Computed values

At the DFT (PBEsol) level, hexagonal Zr₄InAlC₂ (#187) (remark: doubtful: it includes the strain energy of another functional's geometry) shows a heat of formation of -0.76 eV per atom. According to DFT (PBE), tetragonal Mn₂NiSi (#119) (remark: doubtful) has an electronic DOS in a window of about ±0.2 eV centered on the Fermi energy of 0.862 states/eV per atom, a mean Fermi velocity ⟨vF⟩ of 1.697 10⁵ m/s, a near-EF spin polarization of 3.53 % and a max. atomic spin moment ms of 1.869 Bohr magnetons.